Calculated properties

1. w-aluminium nitride, vacancy–O complex (Va_N–O_N), charge -2, Cs symmetry: PBEsol at r²SCAN's lattice average distance between the defect O atom and 2 neighboring Al atoms 1.815 angstrom